Relaxed structures from a DFT study of these cases:
- an N vacancy with added H near the interface of SiO2 on the polar faces of GaN
- an N vacancy near the interface of SiO2 on the polar faces of GaN

They can include metastable forms and reference structures, such as a clean host or a free molecule. Learned potentials proposed many of the starting structures, and made any amorphous part.

A periodic cell (Ga79H7N74O73Si33, charge +2), relaxed in r2SCAN:
266
Lattice="11.4786 0 0 -0.4415 11.4701 0 0.483 -0.349 25.1699" pbc="T T T"
N 2.299 8.857 0.429
N 8.452 7.196 0.508
N 4.587 11.117 0.593
N 9.373 4.192 0.714
N 3.215 5.749 0.719
N 0.11 6.49 0.704
N 5.403 8.015 0.682
N 1.888 0.467 0.84
N 1 3.478 0.832
N 6.238 4.878 0.783
N 10.709 9.562 0.814
N 7.731 10.343 0.842
N 10.323 1.18 0.887
N 7.196 1.926 0.937
N 4.118 2.738 1.004
Ga 1.866 7.08 1.245
Ga 10.247 7.739 1.235
Ga 4.061 9.354 1.197
Ga 6.758 0.089 1.327
Ga 3.713 0.887 1.321
Ga 11.119 4.754 1.345
Ga 8.004 5.438 1.256
Ga 7.195 8.541 1.299
Ga 1.026 10.096 1.296
Ga 9.001 2.428 1.388
Ga 2.744 4.015 1.413
Ga 4.985 6.217 1.361
Ga 0.568 1.71 1.473
Ga 5.891 3.185 1.536
Ga 9.461 10.886 1.474
N 1.877 7.065 3.241
N 10.239 7.782 3.236
N 4.074 9.345 3.212
N 6.752 0.061 3.314
N 3.675 0.909 3.324
N 11.113 4.739 3.312
N 8.032 5.497 3.284
N 4.95 6.305 3.326
N 7.178 8.513 3.265
N 1.012 10.079 3.269
N 0.604 1.69 3.402
N 9.01 2.435 3.361
N 2.701 4.018 3.353
N 9.416 10.846 3.408
N 5.729 3.347 3.496
Ga 3.177 5.796 3.939
Ga 0.106 6.534 3.894
Ga 8.511 7.27 3.931
Ga 5.39 8.096 3.912
Ga 2.333 8.829 3.922
Ga 10.745 9.539 3.94
Ga 1.909 0.371 3.956
Ga 10.357 1.147 4.018
Ga 7.484 1.614 4.027
Ga 3.926 2.699 3.995
Ga 0.952 3.494 3.99
Ga 9.362 4.251 3.96
Ga 6.292 5.146 4.03
Ga 7.657 10.248 3.958
Ga 4.522 11.092 3.958
H 6.135 2.871 4.298
N 1.885 0.386 5.912
N 7.164 1.927 5.895
N 4.061 2.709 5.941
N 0.975 3.467 5.922
N 9.335 4.248 5.907
N 3.23 5.76 5.888
N 0.117 6.523 5.869
N 8.483 7.275 5.895
N 5.421 8.052 5.888
N 2.34 8.833 5.886
N 10.737 9.556 5.894
N 7.626 10.329 5.913
N 4.536 11.094 5.918
N 10.277 1.166 5.959
Ga 11.137 4.743 6.541
Ga 1.89 7.052 6.51
Ga 10.269 7.795 6.546
Ga 6.733 0.104 6.588
Ga 3.633 0.883 6.57
Ga 0.59 1.675 6.58
Ga 8.95 2.458 6.555
Ga 5.821 3.178 6.59
Ga 2.719 4.005 6.574
Ga 8.055 5.524 6.596
Ga 4.945 6.31 6.582
Ga 7.178 8.555 6.585
Ga 4.09 9.317 6.584
Ga 1.003 10.084 6.586
Ga 9.411 10.817 6.555
N 1.921 7.046 8.429
N 6.753 0.141 8.522
N 3.635 0.901 8.507
N 0.598 1.667 8.524
N 8.908 2.448 8.461
N 5.837 3.233 8.489
N 2.701 4.009 8.5
N 11.124 4.714 8.472
N 8.004 5.503 8.533
N 4.987 6.264 8.517
N 10.25 7.796 8.488
N 7.186 8.559 8.534
N 4.118 9.314 8.543
N 9.426 10.808 8.493
N 1.007 10.091 8.556
Ga 10.264 1.166 9.031
Ga 0.149 6.521 9.011
Ga 4.022 2.724 9.081
Ga 9.362 4.216 9.138
Ga 7.164 1.94 9.154
Ga 0.956 3.455 9.21
Ga 3.195 5.77 9.188
Ga 8.502 7.29 9.207
Ga 5.451 8.036 9.223
Ga 2.325 8.795 9.161
Ga 10.739 9.54 9.228
Ga 7.671 10.342 9.185
Ga 4.532 11.129 9.151
Ga 1.896 0.395 9.254
Ga 6.251 4.986 9.267
N 10.222 1.185 10.898
N 0.219 6.523 10.867
N 3.983 2.761 10.952
N 7.114 1.959 11.083
N 9.344 4.209 11.062
N 3.221 5.768 11.098
N 2.367 8.799 11.1
N 7.732 10.368 11.119
N 4.527 11.151 11.119
N 0.888 3.43 11.22
N 6.207 4.954 11.249
N 8.498 7.268 11.168
N 5.475 8.051 11.225
N 1.923 0.411 11.292
N 10.781 9.486 11.257
Ga 4.118 9.342 11.517
Ga 11.096 4.847 11.618
Ga 6.794 0.16 11.72
Ga 0.419 1.567 11.74
Ga 8.915 2.419 11.678
Ga 10.341 7.589 11.692
Ga 9.53 10.91 11.699
Ga 3.744 1.052 11.772
Ga 5.71 3.118 11.755
Ga 2.71 4.002 11.805
Ga 8.008 5.452 11.78
Ga 1.886 6.999 11.799
Ga 7.263 8.617 11.899
Ga 1.088 10.037 11.938
Ga 4.904 6.268 11.973
O 10.607 6.058 13.046
O 10.971 0.35 13.184
O 4.879 2.042 13.208
H 2.74 3.944 13.325
H 1.669 6.918 13.304
O 8.925 1.983 13.431
O 6.641 -0.177 13.451
O 8.172 5.306 13.561
O 7.405 8.93 13.685
O 1.476 9.782 13.672
O 4.811 6.367 13.786
Si 9.824 0.935 14.264
Si 9.594 5.583 14.252
Si 7.078 10.349 14.416
O 8.514 11.109 14.727
Si 4.963 2.43 14.823
O 6.064 3.641 14.858
O 10.145 4.243 14.932
O 3.177 8.082 14.874
Si 2.402 9.501 14.952
O 3.564 10.647 14.957
Si 3.94 6.675 15.121
O 3.51 2.916 15.327
O 2.826 5.489 15.317
O 9.63 6.832 15.275
O 10.581 1.688 15.47
O 5.446 1.204 15.741
O 0.984 3.512 15.668
O 6.114 10.243 15.724
Si 10.897 3.217 15.932
Si 2.494 4.028 15.934
O 7.383 5.845 16.025
Si 4.747 11.085 15.987
Si 6.782 4.319 16.157
O 1.56 9.563 16.314
Si 8.527 6.952 16.443
O 4.796 6.8 16.528
O 7.905 3.295 16.695
O 8.201 8.532 16.652
O 10.52 9.874 16.853
O 5.619 4.451 17.283
O 10.352 3.375 17.463
O 2.621 4.109 17.519
Si 0.509 9.593 17.516
Si 9.041 9.654 17.489
O 4.232 10.818 17.493
O 8.132 10.979 17.677
Si 5.274 5.943 17.847
O 9.125 6.478 17.869
Si 8.822 3.21 18.041
O 0.535 8.166 18.305
O 0.923 10.793 18.544
O 6.606 6.437 18.677
O 8.589 1.825 18.821
Si 2.754 4.869 18.92
O 4.064 5.83 18.905
Si 4.894 -0.174 19.026
Si 8.028 0.322 18.986
O 9.396 9.198 19.013
O 6.438 0.273 19.141
O 8.352 4.366 19.086
Si 8.137 5.974 19.056
O 1.463 5.799 19.215
O 4.011 1.16 19.31
Si 0.999 7.3 19.595
O 2.927 3.666 19.967
O 4.05 10.043 20.006
Si 1.209 -0.133 20.07
O 1.652 1.411 20.293
Si 3.133 2.107 20.296
O 2.272 8.049 20.256
O 8.167 11.088 20.338
Si 9.445 10.106 20.362
O 8.598 6.62 20.459
O 10.715 11.093 20.512
O 11.24 7.14 20.656
Si 2.885 9.383 20.93
O 1.71 10.485 21.068
Si 9.773 7.368 21.284
O 9.471 8.95 21.484
O 3.947 2.21 21.697
O 5.36 0.059 22.317
O 3.262 8.946 22.469
Si 4.834 1.488 22.81
O 9.672 6.744 22.817
O 5.745 8.952 23.398
O 4.916 4.46 23.527
O 1.123 7.648 23.501
O 6.05 2.232 23.614
O 11.069 4.567 23.552
O 2.319 5.032 23.571
O 1.127 1.198 23.725
O 9.75 2.214 23.66
O 8.363 4.428 23.665
O 6.968 6.541 23.657
Ga 5.6 10.692 23.739
O 7.784 -0.249 23.845
O 4.272 6.908 23.793
O 8.311 8.615 23.838
Si 2.289 8.706 23.753
O 9.914 10.636 23.815
Ga 0.753 5.902 23.894
Si 8.53 7.027 23.921
O 1.627 10.197 23.875
O 3.717 1.024 23.972
Si 9.79 3.763 24.049
Ga 6.603 4.004 23.957
Ga 10.863 0.877 24.063
Si 3.769 5.383 24.082
Si 5.734 7.55 24.07
Si 2.316 0.277 24.241
Si 8.45 10.151 24.23
H 1.487 3.082 24.977
H 11.139 9.332 24.966
H 7.616 1.575 25.078
H 4.71 2.422 25.157

A periodic cell (Ga79H7N74O73Si33, charge +2), relaxed in r2SCAN:
266
Lattice="11.4786 0 0 -0.4415 11.4701 0 0.483 -0.349 25.1699" pbc="T T T"
N 2.313 8.845 0.432
N 8.472 7.2 0.502
N 4.604 11.109 0.598
N 9.409 4.166 0.695
N 3.23 5.736 0.716
N 0.128 6.482 0.699
N 5.421 8.013 0.679
N 1.902 0.453 0.843
N 1.037 3.455 0.826
N 6.26 4.881 0.774
N 10.72 9.549 0.825
N 7.735 10.347 0.847
N 10.336 1.172 0.886
N 7.209 1.913 0.885
N 4.121 2.714 0.965
Ga 8.048 5.428 1.194
Ga 1.885 7.067 1.246
Ga 10.263 7.726 1.245
Ga 4.077 9.348 1.198
Ga 3.726 0.871 1.332
Ga 11.161 4.734 1.315
Ga 4.996 6.219 1.333
Ga 7.21 8.544 1.309
Ga 1.038 10.083 1.303
Ga 6.766 0.098 1.366
Ga 8.997 2.404 1.393
Ga 2.778 3.994 1.419
Ga 0.579 1.695 1.48
Ga 5.889 3.159 1.486
Ga 9.472 10.879 1.479
N 1.909 7.042 3.247
N 4.095 9.316 3.218
N 6.757 0.119 3.34
N 3.687 0.891 3.33
N 11.194 4.713 3.279
N 8.107 5.482 3.25
N 4.995 6.264 3.322
N 10.248 7.758 3.253
N 7.195 8.527 3.279
N 1.023 10.061 3.277
N 0.596 1.67 3.408
N 8.965 2.407 3.357
N 5.883 3.186 3.448
N 2.791 3.976 3.362
N 9.429 10.832 3.411
Ga 6.343 4.995 3.714
Ga 9.438 4.194 3.853
Ga 3.213 5.766 3.935
Ga 0.129 6.512 3.886
Ga 8.506 7.259 3.941
Ga 5.418 8.07 3.915
Ga 2.35 8.815 3.923
Ga 10.748 9.525 3.945
Ga 4.548 11.079 3.949
Ga 1.917 0.365 3.955
Ga 10.308 1.149 4.008
Ga 7.216 1.885 3.988
Ga 4.085 2.671 3.991
Ga 1.027 3.458 3.976
Ga 7.647 10.315 3.951
N 9.545 4.124 5.807
N 1.896 0.363 5.915
N 7.189 1.931 5.934
N 1.06 3.428 5.913
N 3.238 5.754 5.895
N 0.121 6.502 5.87
N 8.432 7.22 5.922
N 5.414 8.069 5.9
N 2.345 8.824 5.891
N 10.727 9.515 5.904
N 7.638 10.34 5.916
N 4.549 11.097 5.922
N 10.297 1.151 5.961
N 4.108 2.701 5.951
H 9.091 4.992 6.077
Ga 11.272 4.705 6.543
Ga 1.885 7.051 6.512
Ga 6.751 0.119 6.582
Ga 3.639 0.874 6.569
Ga 0.607 1.653 6.573
Ga 8.956 2.412 6.554
Ga 5.846 3.09 6.633
Ga 2.775 3.982 6.581
Ga 4.872 6.371 6.641
Ga 10.238 7.747 6.557
Ga 7.172 8.604 6.588
Ga 4.084 9.338 6.591
Ga 0.996 10.064 6.585
Ga 9.425 10.808 6.553
Ga 7.418 5.737 6.721
N 1.913 7.044 8.434
N 6.751 0.146 8.53
N 3.63 0.901 8.513
N 0.598 1.664 8.523
N 8.906 2.457 8.46
N 5.825 3.233 8.529
N 2.701 4.009 8.511
N 11.126 4.711 8.464
N 10.235 7.787 8.498
N 7.175 8.565 8.543
N 9.423 10.808 8.497
N 7.947 5.519 8.562
N 4.962 6.279 8.572
N 4.111 9.319 8.553
N 0.999 10.085 8.559
Ga 10.264 1.169 9.031
Ga 0.14 6.52 9.015
Ga 4.012 2.717 9.106
Ga 9.345 4.231 9.107
Ga 7.164 1.941 9.171
Ga 0.953 3.447 9.218
Ga 3.169 5.768 9.22
Ga 8.492 7.299 9.229
Ga 2.319 8.795 9.168
Ga 10.732 9.538 9.23
Ga 7.667 10.351 9.192
Ga 4.53 11.134 9.158
Ga 1.891 0.389 9.255
Ga 6.209 4.974 9.338
Ga 5.442 8.053 9.254
N 10.215 1.187 10.898
N 0.21 6.523 10.871
N 3.971 2.761 10.976
N 9.329 4.22 11.041
N 7.108 1.962 11.099
N 3.205 5.767 11.128
N 2.358 8.798 11.107
N 7.726 10.369 11.127
N 4.52 11.154 11.128
N 0.876 3.429 11.224
N 8.487 7.271 11.186
N 1.914 0.409 11.294
N 6.187 4.952 11.299
N 5.464 8.057 11.252
N 10.772 9.485 11.262
Ga 4.105 9.349 11.536
Ga 11.081 4.847 11.613
Ga 6.788 0.161 11.729
Ga 0.411 1.566 11.745
Ga 8.912 2.427 11.676
Ga 10.333 7.59 11.702
Ga 9.523 10.912 11.703
Ga 3.732 1.048 11.783
Ga 5.699 3.11 11.787
Ga 2.693 3.998 11.827
Ga 8.001 5.453 11.793
Ga 1.869 7.004 11.815
Ga 7.256 8.623 11.916
Ga 1.078 10.037 11.941
Ga 4.887 6.275 12.006
O 10.599 6.053 13.049
O 10.969 0.356 13.186
O 4.872 2.035 13.226
H 2.708 3.933 13.348
H 1.643 6.935 13.319
O 8.936 2.002 13.432
O 6.636 -0.176 13.459
O 8.173 5.286 13.57
O 7.409 8.935 13.7
O 1.478 9.791 13.674
O 4.801 6.379 13.814
Si 9.824 0.946 14.267
Si 9.592 5.58 14.261
Si 7.078 10.356 14.426
O 8.51 11.123 14.729
Si 4.959 2.43 14.84
O 6.058 3.644 14.867
O 3.154 8.083 14.898
O 10.152 4.249 14.951
Si 2.395 9.511 14.961
O 3.569 10.647 14.955
Si 3.924 6.682 15.148
O 3.506 2.916 15.341
O 2.817 5.489 15.335
O 9.619 6.837 15.274
O 10.581 1.691 15.477
O 0.984 3.508 15.691
O 6.115 10.246 15.734
O 5.446 1.204 15.756
Si 10.897 3.217 15.949
Si 2.493 4.027 15.953
O 7.37 5.856 16.026
Si 4.746 11.085 15.993
Si 6.776 4.328 16.163
O 1.551 9.595 16.318
Si 8.518 6.957 16.445
O 4.779 6.808 16.553
O 7.903 3.308 16.7
O 8.196 8.537 16.658
O 10.511 9.881 16.856
O 5.614 4.457 17.291
O 10.347 3.372 17.477
O 2.63 4.105 17.536
Si 0.5 9.603 17.52
Si 9.035 9.659 17.495
O 4.224 10.812 17.495
O 8.123 10.983 17.681
Si 5.267 5.945 17.865
O 9.118 6.477 17.868
Si 8.815 3.214 18.049
O 0.535 8.169 18.296
O 0.908 10.797 18.557
O 6.602 6.441 18.687
O 8.575 1.829 18.825
Si 2.75 4.868 18.937
O 4.064 5.824 18.93
Si 4.882 -0.171 19.026
Si 8.016 0.325 18.991
O 9.394 9.206 19.018
O 6.425 0.279 19.14
O 8.346 4.37 19.095
Si 8.134 5.978 19.061
O 1.458 5.803 19.213
O 3.994 1.163 19.297
Si 0.997 7.305 19.59
O 2.91 3.666 19.985
O 4.04 10.049 20.007
Si 1.199 -0.134 20.085
O 2.271 8.051 20.249
O 1.645 1.408 20.307
Si 3.125 2.104 20.299
O 8.155 11.09 20.34
Si 9.435 10.112 20.369
O 8.598 6.625 20.461
O 10.704 11.099 20.527
O 11.238 7.151 20.649
Si 2.881 9.382 20.933
O 1.701 10.478 21.078
Si 9.774 7.374 21.283
O 9.463 8.953 21.488
O 3.959 2.196 21.688
O 5.379 0.04 22.308
O 3.267 8.938 22.466
Si 4.848 1.467 22.794
O 9.682 6.747 22.815
O 5.75 8.949 23.395
O 4.934 4.454 23.522
O 11.083 4.567 23.535
O 1.134 7.639 23.496
O 6.063 2.222 23.585
O 9.783 2.201 23.62
O 2.335 5.025 23.565
O 1.146 1.187 23.727
O 8.382 4.408 23.667
O 6.986 6.539 23.653
Ga 5.618 10.69 23.745
O 7.804 -0.252 23.819
O 4.29 6.899 23.795
O 8.315 8.62 23.842
Si 2.3 8.696 23.755
O 9.932 10.623 23.827
Ga 6.619 3.986 23.937
Ga 0.769 5.895 23.888
Si 8.544 7.037 23.919
O 1.634 10.183 23.881
O 3.732 0.998 23.955
Si 9.817 3.742 24.03
Ga 10.882 0.866 24.065
Si 3.785 5.374 24.077
Si 5.751 7.547 24.065
Si 2.331 0.262 24.244
Si 8.46 10.155 24.236
H 7.651 1.525 25.027
H 1.54 3.043 24.972
H 11.15 9.316 24.976
H 4.683 2.385 25.117

A periodic cell (Ga79H7N74O73Si33, charge +2), relaxed in r2SCAN:
266
Lattice="11.4786 0 0 -0.4415 11.4701 0 0.483 -0.349 25.1699" pbc="T T T"
N 2.307 8.872 0.431
N 8.468 7.238 0.492
N 4.598 11.138 0.599
N 9.394 4.201 0.702
N 3.219 5.759 0.717
N 0.125 6.499 0.704
N 5.41 8.038 0.67
N 1.895 0.492 0.844
N 6.252 4.908 0.776
N 10.72 9.601 0.804
N 7.728 10.385 0.834
N 10.319 1.214 0.9
N 7.205 1.946 0.897
N 1.012 3.497 0.854
N 4.106 2.748 0.973
Ga 8.037 5.465 1.189
Ga 1.879 7.093 1.248
Ga 10.277 7.773 1.203
Ga 4.071 9.374 1.197
Ga 3.72 0.901 1.335
Ga 4.985 6.244 1.327
Ga 7.196 8.586 1.279
Ga 1.039 10.12 1.297
Ga 6.76 0.13 1.367
Ga 8.987 2.452 1.427
Ga 2.759 4.024 1.434
Ga 11.127 4.768 1.358
Ga 0.568 1.728 1.488
Ga 5.878 3.188 1.491
Ga 9.461 10.915 1.475
N 8.089 5.546 3.247
N 10.286 7.817 3.2
N 7.18 8.575 3.244
N 4.097 9.334 3.218
N 6.751 0.144 3.341
N 3.688 0.916 3.331
N 11.133 4.747 3.333
N 4.981 6.285 3.316
N 1.905 7.063 3.25
N 1.038 10.098 3.269
N 0.587 1.702 3.417
N 8.948 2.462 3.393
N 2.761 3.999 3.377
N 9.422 10.867 3.407
N 5.871 3.214 3.456
Ga 6.334 5.026 3.706
Ga 8.536 7.347 3.821
Ga 3.206 5.786 3.944
Ga 0.122 6.548 3.888
Ga 5.421 8.083 3.905
Ga 2.351 8.836 3.922
Ga 10.763 9.578 3.925
Ga 1.917 0.401 3.955
Ga 10.296 1.187 4.009
Ga 7.2 1.905 4.002
Ga 4.066 2.697 3.994
Ga 0.987 3.495 4.001
Ga 9.368 4.257 3.967
Ga 7.641 10.344 3.954
Ga 4.544 11.096 3.95
N 8.598 7.448 5.79
N 1.902 0.405 5.915
N 7.169 1.9 5.948
N 0.961 3.488 5.937
N 9.27 4.27 5.937
N 3.259 5.752 5.902
N 0.125 6.529 5.872
N 5.447 8.028 5.892
N 2.357 8.829 5.892
N 10.784 9.608 5.884
N 7.643 10.316 5.919
N 4.548 11.085 5.923
N 10.291 1.168 5.96
N 4.063 2.708 5.954
H 8.699 6.455 5.992
Ga 1.903 7.045 6.514
Ga 9.424 10.825 6.55
Ga 6.754 0.094 6.586
Ga 3.644 0.877 6.572
Ga 0.594 1.683 6.579
Ga 8.952 2.408 6.551
Ga 5.805 3.077 6.622
Ga 2.717 3.997 6.583
Ga 11.097 4.754 6.555
Ga 10.366 7.872 6.55
Ga 7.186 8.559 6.591
Ga 4.106 9.316 6.585
Ga 1.039 10.108 6.587
Ga 7.628 4.999 6.734
Ga 4.917 6.345 6.654
N 1.922 7.033 8.435
N 6.758 0.117 8.534
N 3.637 0.886 8.515
N 0.599 1.659 8.53
N 8.908 2.434 8.471
N 5.826 3.207 8.537
N 2.699 3.998 8.514
N 11.115 4.706 8.486
N 10.253 7.786 8.481
N 7.191 8.533 8.532
N 4.126 9.298 8.548
N 9.431 10.796 8.494
N 7.966 5.45 8.574
N 4.977 6.253 8.569
N 1.013 10.081 8.561
Ga 10.267 1.153 9.038
Ga 0.149 6.51 9.017
Ga 4.01 2.705 9.107
Ga 7.166 1.915 9.174
Ga 0.951 3.445 9.218
Ga 9.366 4.192 9.163
Ga 3.178 5.756 9.217
Ga 8.501 7.255 9.186
Ga 5.456 8.028 9.248
Ga 2.331 8.785 9.165
Ga 10.742 9.533 9.234
Ga 7.678 10.324 9.186
Ga 4.536 11.115 9.156
Ga 1.897 0.385 9.259
Ga 6.213 4.958 9.347
N 10.221 1.17 10.906
N 0.218 6.509 10.873
N 3.975 2.745 10.978
N 7.113 1.94 11.103
N 9.343 4.191 11.085
N 3.214 5.753 11.126
N 2.368 8.785 11.105
N 7.735 10.347 11.122
N 4.525 11.137 11.127
N 0.884 3.417 11.23
N 8.496 7.243 11.155
N 5.475 8.038 11.244
N 1.919 0.397 11.298
N 6.194 4.934 11.307
N 10.78 9.471 11.26
Ga 4.117 9.331 11.531
Ga 11.095 4.835 11.632
Ga 6.795 0.138 11.727
Ga 0.417 1.554 11.749
Ga 8.914 2.399 11.696
Ga 10.336 7.575 11.691
Ga 9.529 10.895 11.707
Ga 3.74 1.032 11.785
Ga 5.705 3.091 11.787
Ga 2.701 3.985 11.828
Ga 8.008 5.437 11.799
Ga 1.879 6.991 11.814
Ga 7.27 8.598 11.903
Ga 1.087 10.023 11.939
Ga 4.894 6.259 12.008
O 10.605 6.055 13.053
O 10.967 0.333 13.194
O 4.88 2.019 13.227
H 2.724 3.924 13.348
H 1.658 6.92 13.319
O 8.92 1.964 13.447
O 6.2 11.259 13.454
O 8.175 5.301 13.579
O 7.424 8.906 13.689
O 1.48 9.775 13.671
O 4.802 6.385 13.814
Si 9.822 0.917 14.278
Si 9.599 5.576 14.264
Si 7.083 10.322 14.423
O 8.511 11.091 14.74
Si 4.967 2.415 14.841
O 6.059 3.636 14.869
O 10.159 4.232 14.932
O 3.144 8.07 14.915
Si 2.393 9.502 14.962
O 3.57 10.635 14.952
Si 3.924 6.672 15.149
O 3.512 2.896 15.344
O 2.824 5.471 15.326
O 9.633 6.821 15.29
O 10.58 1.674 15.481
O 5.461 1.187 15.749
O 0.988 3.491 15.684
O 6.111 10.215 15.726
Si 10.899 3.204 15.941
Si 2.497 4.01 15.947
O 7.371 5.851 16.031
Si 4.751 11.069 15.988
Si 6.777 4.323 16.164
O 1.542 9.603 16.314
Si 8.521 6.952 16.449
O 4.779 6.796 16.555
O 8.197 8.533 16.649
O 7.907 3.304 16.698
O 10.502 9.893 16.854
O 5.617 4.448 17.293
O 10.35 3.37 17.468
O 2.632 4.098 17.529
Si 0.493 9.617 17.516
Si 9.025 9.662 17.489
O 4.228 10.807 17.492
O 8.103 10.979 17.677
Si 5.267 5.935 17.868
O 9.116 6.48 17.876
Si 8.82 3.211 18.047
O 0.527 8.188 18.299
O 0.903 10.816 18.546
O 6.601 6.431 18.692
O 8.581 1.825 18.822
Si 2.74 4.869 18.927
O 4.061 5.815 18.93
Si 4.873 -0.161 19.02
Si 8.005 0.327 18.987
O 9.382 9.207 19.011
O 6.414 0.297 19.141
O 8.353 4.367 19.094
Si 8.134 5.974 19.066
O 1.451 5.811 19.185
O 3.981 1.173 19.282
Si 0.996 7.311 19.581
O 2.88 3.67 19.981
O 4.025 10.066 20.008
Si 1.188 -0.13 20.078
O 2.279 8.043 20.239
O 1.645 1.404 20.322
Si 3.119 2.112 20.294
O 8.138 11.086 20.337
Si 9.426 10.118 20.359
O 8.6 6.625 20.463
O 10.687 11.116 20.505
O 11.242 7.153 20.648
Si 2.869 9.383 20.926
O 1.67 10.457 21.066
Si 9.777 7.381 21.279
O 9.47 8.962 21.48
O 3.97 2.219 21.67
O 5.356 0.059 22.316
O 3.254 8.944 22.461
Si 4.842 1.496 22.793
O 9.679 6.769 22.815
O 5.736 8.976 23.395
O 4.926 4.469 23.529
O 11.075 4.592 23.536
O 1.12 7.667 23.514
O 6.064 2.243 23.581
O 9.765 2.233 23.626
O 2.329 5.045 23.56
O 6.98 6.572 23.644
O 1.132 1.221 23.737
O 8.373 4.442 23.673
Ga 5.61 10.717 23.748
O 7.793 -0.22 23.806
O 4.282 6.916 23.79
Si 2.291 8.723 23.756
O 8.311 8.654 23.83
O 9.925 10.665 23.82
Ga 6.614 4.005 23.939
Ga 0.765 5.913 23.894
Si 8.537 7.07 23.91
O 1.646 10.22 23.878
O 3.718 1.051 23.954
Si 9.806 3.774 24.037
Ga 10.867 0.907 24.077
Si 3.776 5.393 24.078
Si 5.739 7.571 24.058
Si 2.324 0.302 24.246
Si 8.454 10.191 24.224
H 7.659 1.562 25.039
H 1.503 3.1 24.998
H 11.15 9.387 24.958
H 4.66 2.423 25.125
